DFT results

r2SCAN+rVV10 with HSE06 band edges run on KCl(100)/Sc2S3(001) heterointerface finished: VBO (KCl relative to Sc2S3) = -2.32 eV, CBO (KCl relative to Sc2S3) = 2.34 eV
dielectric-dependent PBE0 run on interface between amorphous Ta0.8La0.2O2.3 and 4H-SiC (remark: a learned potential made the glass) finished: calculated dielectric film band gap (E_g) = 5.69 eV
r2SCAN+rVV10 run on Au(100)/Bi2O2Te(112) interface, fit 4 (remark: this method failed a lab check: work of separation) finished: ideal work of separation = 1.06 J/m^2
r2SCAN+rVV10 run on IrO2(110)/Au(100) interface, fit 3 finished: ideal work of separation = 1.71 J/m^2, shortest distance across the interface = 2.18 Å, contact potential difference Φ(IrO2) − Φ(Au) = 0.862 eV